Q: What does DFT-PBEsol give for Al2MgS4 (#62)?
A: The formation energy is -1.24 eV/atom.

Q: What does DFT-PBEsol give for Ga3In3Sb5P (#157)?
A: The formation energy is -0.10 eV/atom.

Q: What does DFT-PBEsol give for a 2D form of WNb3Te6S2?
A: The formation energy is -0.52 eV/atom.

Q: What does DFT-PBEsol give for Zr6CN5 (#65)?
A: The formation energy is -1.82 eV/atom.